DFT results

the gas-phase dissociation Ru(chd)(CO)3 → Ru(CO)3 + chd (chd: 1,3-cyclohexadiene) was studied in r2SCAN-D4//ωB97X-D3(BJ) (remark: not checked against measurements), where its bond dissociation energy at 0 K equals 2.77 eV.
Cu in place of one Si atom in the top plane of the Si-terminated IrSi(011) surface (axes b < a < c) was studied in r2SCAN+rVV10 on rescaled rev-vdW-DF2 geometries (remark: the same calculation in rev-vdW-DF2 missed its lab check on pure metals), where its substitution energy (Cu taken from solid Cu, Si returned to solid Si) equals 2.05 eV and its segregation energy (from the like site 4.5 Å deep, negative if this site is favored) equals -0.68 eV.
An O atom (bonded to 2 In and 1 Ga at 1.87 to 2.41 Å) in amorphous oxide with a metal composition of In:Ga:Zn = 3:1:1 (melt-quench model no. 3, without defects) was studied in HSE06 on r2SCAN geometries (remark: such values missed their lab check; a learned potential made the glass), where its quadrupole coupling C_Q of ¹⁷O equals 4.26 MHz.
Within rev-vdW-DF2, Ru(CH3C(CH)C(CH2)CH3)(ads) on Ru(10-15) (remark: this method missed its lab check) is found to have a formation energy (against Ru(s), CH4(g) and H2(g)) of 3.77 eV.
Within HSE06 hybrid DFT, the complex formed by substitutional Y on the Al site and a vacancy on the Al sublattice in w-AlN (μ_tot(q = +1) = 2 μB, μ_tot(q = 0) = 3 μB, q = 0 in a metastable atomic configuration) (remark: the same atoms are lower as another defect; a lower electronic state was found; such values missed their lab check) is found to have an emission width at 0 K (electron capture at charge +1) of 0.55 eV and an emission width at 0 K (hole capture at charge 0) of 0.60 eV.
Within HSE06 (relaxed in HSE06), fluorine substituting for oxygen in amorphous indium gallium zinc oxide (In:Ga:Zn = 4:1:1) (O site originally coordinated by Ga (1.98 Å) and three In (2.11, 2.23, 2.43 Å), E_F at the CBM, referenced to ½F2 and ½O2) (remark: a learned potential made the glass; not checked against measurements; one site in one model; includes a lasting rearrangement of the glass) is found to have a formation energy (charge -1) of 0.45 eV.
A Zn atom (bonded to 4 O at 1.94 to 2.00 Å; 4.1 Å from the defect's centre; 3.1 Å into the amorphous InGaZnO4 from the interface) at a Ga vacancy with added H (charge -2; 2.9 Å into the amorphous InGaZnO4 from the interface) in a stack of amorphous SiO2 on an amorphous InGaZnO4 substrate was studied in r2SCAN ΔSCF on HSE06 geometries (remark: atoms' shifts narrowly missed their lab check; one small model of the interface; includes a wider rearrangement of the stack), where its core-level Zn 2p binding-energy shift (relative to the mean line inside the amorphous InGaZnO4 without the defect) equals -0.45 eV.
A Si interstitial in zinc-blende Si0.5Ge0.5 (ordered compound, not a random alloy, M_tot(q = +2) = 0 μB, M_tot(q = +1) = 1 μB) was studied in DD-r2SCAN (remark: it has rearranged away from the named sites; one charge is never the lowest (negative U); such values missed their lab check), where its vertical emission energy if radiative (electron capture at charge +2) equals 0.34 eV and its vertical photoionization energy (hole release from charge +2) equals 0.76 eV.